Computed values

sinoite (disilicon dinitride oxide), Co on the Si site, in its lowest form at each charge
functional: hybrid DFT (HSE06)
remark: the supercell may bias an open shell's anisotropy; not checked against measurements
dE_f/dε_∥ ((001) biaxial strain, tension positive, charge state -1, E_F = E_VBM): -163 meV/%
strain derivative of the defect formation energy under uniaxial tension along [100], charge state -1, Fermi level at the VBM: -94 meV/%